compound, space group, case, theory, DOS within ~0.2 eV of EF [states/eV per atom], spin polarization near the Fermi level [%], largest on-site spin moment [μ_B]
cubic MnRh2Ga(110) surface, #225, slab thickness = 8.4 Å, LDA, 0.910, 44.28, 3.945